Computed values

monoclinic HfO2 in P2_1/c, #14, Se(O), 4-fold Hf-coordinated O site, mean distance 2.20 Å, total magnetic moment 1 μB for q = +5 and 0 μB for q = +4 by HSE06 (remark: it has rearranged away from the named sites; one charge is never the lowest (negative U); an unsure charge correction; such values missed their lab check) => PL band width W(0 K) for electron capture by the +5 state 0.49 eV
beta-Si3N4, Rh(i), overall spin moment 0 μB when the defect charge is -1, 1 μB when it is -2 by DD-r²SCAN (remark: one charge is never the lowest (negative U); such values missed their lab check) => emission linewidth at 0 K for hole capture by the -2 charge state 0.53 eV